Computed values

When oxygen vacancy (V_O) close to the interface between amorphous Al2O3 and amorphous SiO2 (within non-crystalline Al2O3, 2.1 Å from interface no. 1) is calculated with TASK (remark: one site in one model; shallow levels aren't counted; a lower structure may be missing), the stable charge with the Fermi level at the VBM of amorphous Al2O3 is 2 e and the stable charge with the Fermi level at the CBM of amorphous Al2O3 is 0.00 e.